1. orthorhombic Rh<sub>2</sub>PdNi<sub>3</sub>Ca<sub>6</sub> in Immm, no. 71: DFT (PBEsol) formation energy -0.12 eV atom⁻¹